Simulation summary

Hf8CN7 (P2/m), neutral N interstitial, 32-atom cell | HSE06 | N(E) within ~0.4 eV of EF: 0.172 states/eV per atom
CeTeCl (P4/nmm), (100) surface, 4.4 Å film | PBEsol | work function: 4.35 eV
willemite-II silicon nitride, C_N center, 1 in 16 | PBEsol | total spin magnetic moment of the cell: 0.999 Bohr magnetons | maximum atom-resolved spin moment: 0.337 Bohr magnetons
YPtPdIn (F-43m), (110) surface, 9.5 Å film | r2SCAN+SOC | N(E) within ~0.2 eV of EF: 0.494 states/eV per atom